AlSn4, (001) film, about 13 Å thick, with In for the outermost Sn by HSE06 → calculated band gap 0.00 eV